the [TeO(HO$_2$)$_3$(OH)$_2$]⁻ anion in water (octahedral, singlet, ligand bound by 3 O, protonated at O ×3; ligand, in any protonation state: peroxide) was studied in ωB97M-V/SMD//B3LYP-D4 with no outer waters, where its Wiberg bond order from Te to the ligand's O equals 0.49, its Wiberg bond order from Te to oxo equals 0.91, its lowest Wiberg bond order from Te to hydroxide equals 0.59 and its highest Wiberg bond order from Te to hydroxide equals 0.61.